Simulation summary

V5Fe3 (P4/mmm) by r2SCAN => maximum ρλ over the transport axes 30.2 ×10⁻¹⁶ Ω m², current spin polarization 22 %
AgNiP4O12 (#15) by r2SCAN+U => elastic tensor component C46 -9.7 GPa